## Sr$_2$Ni$_4$InAs$_3$ (P$\bar{4}$m2, #115)
r2SCAN results
permittivity at 633 nm (ε1): -4.4
permittivity at 633 nm (ε2): 11

## Mg$_6$PtIn$_2$ (P$\bar{6}$2m, #189)
r2SCAN results
permittivity at 633 nm (ε1): -22
permittivity at 633 nm (ε2): 24

## Ti$_2$V$_2$Al$_3$ (Cmmm, #65)
r2SCAN results
permittivity at 633 nm (ε1): 0.70
permittivity at 633 nm (ε2): 25

## Sc$_2$RuPt (P4/mmm, #123)
r2SCAN results
permittivity at 633 nm (ε1): -4.0
permittivity at 633 nm (ε2): 12

## Hf4BC2 (Cmcm)
r2SCAN results
permittivity at 633 nm (ε1): 6.0
permittivity at 633 nm (ε2): 17

## ZrPd4Zn2Ga (P4/mmm)
r2SCAN results
permittivity at 633 nm (ε1): 2.8
permittivity at 633 nm (ε2): 12

## Mg5GaSn4 (P4/mmm)
r2SCAN results
permittivity at 633 nm (ε1): -15
permittivity at 633 nm (ε2): 27

## Zr$_2$AgGa$_3$ (Cm, #8)
r2SCAN results
permittivity at 633 nm (ε1): 5.3
permittivity at 633 nm (ε2): 20

## VFe$_4$Au (F$\bar{4}$3m, #216)
r2SCAN results
permittivity at 633 nm (ε1): 0.46
permittivity at 633 nm (ε2): 22

## TiRhIrPt (Pmmm, #47)
r2SCAN results
permittivity at 633 nm (ε1): 13
permittivity at 633 nm (ε2): 51

## Nb4InGaB2 (P-6m2)
r2SCAN results
permittivity at 633 nm (ε1): 8.1
permittivity at 633 nm (ε2): 16

## SnBiSb$_2$ (P4/mmm, #123)
r2SCAN+rVV10 results
permittivity at 633 nm (ε1): -39
permittivity at 633 nm (ε2): 15